Computed values

Formula & Theory & Activation energy from the adsorbed reactant [eV] \\
\hline
the reaction CH3CNHCH3* → CH3CNHCH2* + H* on Co/Si-terminated CoSi2(110) & RPBE//rev-vdW-DF2 & 1.06 \\